Computed values

Formula	Space group	Case	Theory	Result
Ga2B2N3P	Pmm2	-	PBE+D3(BJ)	average DOS within approximately ±0.2 eV of the Fermi level 0.184 states/eV per atom
InGa4P3As2	R3m	+2% uniaxial strain along [0001]	PET-OMAD-S (machine-learned potential)	cell volume per atom 22.4 Å^3/atom
K2TaNbO6	P4mm	-	GW (G0W0@PBEsol)	computed min. direct gap 3.675 eV
Co4GeSi3	P21	-	SevenNet-l3i5 (machine-learned potential)	cell volume per atom 11.3 Å^3/atom